Simulation summary

ordered LiTe0.5S1.5 (P2_1/c, #14) by a photovoltaic cell's simulation (drift-diffusion, with HSE06's gap and AMSET on r2SCAN's bands) => power conversion efficiency under 520 nm laser illumination 39.9 %, FF under 520 nm laser irradiation 85 %, zero-bias spectral responsivity (SR) at a laser wavelength of 520 nm 406 mA/W, PV cell open circuit voltage under laser light (λ = 520 nm) 1.16 V
SnBeAg2Te4 (I-4, #82), light: 520, lifetime: 1, gap: HSE06, bands: semilocal by a photovoltaic cell's simulation (drift-diffusion, with HSE06's gap and AMSET on r2SCAN's bands) => power conversion efficiency under 520 nm laser illumination 17.0 %, PV cell open circuit voltage under laser light (λ = 520 nm) 0.57 V, zero-bias spectral responsivity (SR) at a laser wavelength of 520 nm 399 mA/W, FF under 520 nm laser irradiation 75 %